amorphous-phase InGaZnO$_{4}$, Zn atom (bonded to 4 O; 3.51 Å from the defect) at an O vacancy (charge 0; the missing O was bonded to 1 In and 2 Ga; nearest metals Ga at 1.9 Å, In at 2.2 Å, Ga at 3.0 Å, In at 3.0 Å and Zn at 3.5 Å) by HSE06 on r2SCAN geometries (remark: such values missed their lab check; a learned potential made the glass; includes a lasting rearrangement of the glass) → ⁶⁷Zn quadrupolar coupling constant C_Q 17.8 MHz
amorphous mixed oxide of indium, gallium and zinc in the atomic proportions 4:2:3, Zn atom (bonded to 4 O; 3.96 Å from the defect) at an O vacancy holding one H (charge +1; as H on metal; the missing O was bonded to 2 In and 2 Ga; nearest metals Ga at 1.8 Å, Ga at 2.1 Å, In at 2.5 Å, In at 2.5 Å and Zn at 3.2 Å) by HSE06 on r2SCAN geometries (remark: such values missed their lab check; a learned potential made the glass) → ⁶⁷Zn quadrupolar coupling constant C_Q 21.4 MHz